First-principles data

compound & symmetry & system & observed & method & result \\
\hline
MgTi$_{4}$N$_{5}$ & Immm & - & - & r²SCAN & bandwidth of hyperbolic dispersion 0.00 eV; CIE 1976 a,b chroma 30; CIE 1976 lightness (L*) 58; CIELAB a* 26; CIELAB b* 14; plasma energy (minimum over polarisation directions) 3.36 eV \\
Ba$_{3}$Cd$_{2}$Bi$_{2}$Sb$_{2}$ & C2/m & (20-1) surface & - & r2SCAN+rVV10 & valence band maximum below the vacuum level 2.66 eV \\
NiTiO$_{3}$ & R-3 & temperature: 300 & - & Boltzmann equation in PET-OMat, on a structure that the potential relaxed and DFT didn't & average lattice thermal conductivity at 300 K from the Boltzmann transport equation with a machine-learned potential 9.32 W m⁻¹ K⁻¹; κ$_{L}$ along the highest-κ$_{L}$ direction (BTE, MLIP, 300 K) 9.89 W m⁻¹ K⁻¹; phonon thermal conductivity κ$_{ph}$ in the direction where it is lowest, from the Boltzmann equation with an ML potential at 300 K 9.03 W m⁻¹ K⁻¹; ratio of maximum to minimum directional lattice thermal conductivity at 300 K from the Boltzmann transport equation with a machine learning interatomic potential 1.09; Tr(κ$_{L}$)/3 of the isotope-pure crystal at 300 K from the phonon Boltzmann equation with an ML interatomic potential 9.40 W m⁻¹ K⁻¹; mean ratio of phonon linewidth to phonon frequency at 300 K from the Boltzmann equation with MLIP force constants 2.59 % \\
LiNbO3-type MgTiO$_{3}$ & - & - & MgTiO3 (R-3): formation enthalpy -1572.6 kJ/mol (298.15 K, solution calorimetry) & r²SCAN & enthalpy of formation -3.24 eV atom⁻¹ \\